{"formula": "monoclinic HfO2", "sg": "P21/c", "case": "Lu on Hf's site next to Sc on Hf's site, charge -1, spin 1/2, about C1 symmetry, nucleus: O with 1 Sc at 2.10 Å, 1 Hf at 2.20 Å and 1 Lu at 2.24 Å, with the most spin", "xc": "HSE06", "remark": "this charge is never the stable one", "isotropic hyperfine parameter a for ¹⁷O [MHz]": -42.7, "A_dip(¹⁷O) (A∥ = A_iso + 2A_dip) [MHz]": -124, "¹⁷O CQ [MHz]": -15.1, "ηQ": 0.04, "net spin within the atom's Voronoi cell [electrons]": 0.846, "integrated s spin density inside the atomic PAW sphere [electrons]": 0.011}